Calculated properties

r2SCAN+rVV10 run on Rb2SnTe4 (P21/m) finished: magnetic moment = 0.00 Bohr magnetons per atom